We ran PBEsol on r2SCAN+rVV10 geometries on a shorted capacitor of wurtzite Ga0.67Sc0.33N (0001) between Hf-ended HfN(111) electrodes (8 cation planes thick, ordered alloy with zigzag chains of the rarer cation, rock-salt HfN strained to fit the film, single domain) (remark: the same calculation in r2SCAN+rVV10 missed its lab check; an interface reacted; sensitive to the k-mesh; includes any change in the interface's bonding) and found that its change in electron Schottky barrier height on polarization reversal (P away from minus toward the electrode) is 0.26 eV. We ran r2SCAN+rVV10 on a zero-bias junction of FE HfO2(001) (Pca2_1) with C-terminated TiC(111) on both sides (8 cation planes thick, rock-salt TiC strained to fit the film, single domain, polarization counted from cubic fluorite) (remark: this method missed its lab check; an electrode reconstructed; an interface reacted; includes any change in the interface's bonding) and found that its change in electron Schottky barrier height on polarization reversal (P away from minus toward the electrode) is -1.19 eV and its effective screening length λ is -0.076 Å. When a zero-bias junction of FE Hf0.5Zr0.5O2(001) (Pca2_1) with Ta-terminated TaN(111) on both sides (8 cation planes thick, ordered alloy, rock-salt TaN strained to fit the film, abrupt single-domain model, polarization counted from cubic fluorite, with 1/2 O removed for each outermost cation at its top interface, at the bottom electrode) is calculated with TASK on r2SCAN+rVV10 geometries (remark: the same calculation in r2SCAN+rVV10 missed its lab check; an electrode reconstructed; includes any change in the interface's bonding), the change in electron Schottky barrier height on polarization reversal (P away from minus toward the electrode) is -0.96 eV. When a shorted capacitor of wurtzite Al0.67Sc0.33N (0001) between Ti-ended TiN(111) electrodes (8 cation planes thick, ordered alloy with zigzag chains of the rarer cation, rock-salt TiN strained to fit the film, abrupt single-domain model, with Pt in place of the metal of the electrode's first plane at its top interface, at the top electrode) is calculated with TASK on r2SCAN+rVV10 geometries (remark: the same calculation in r2SCAN+rVV10 missed its lab check; the electrode is strained by up to 5.6%; an electrode reconstructed; includes any change in the interface's bonding), the change in electron Schottky barrier height on polarization reversal (P away from minus toward the electrode) is -0.67 eV.